## LiNi3O4 in C2/m
r²SCAN+U results
bulk modulus B: 179 GPa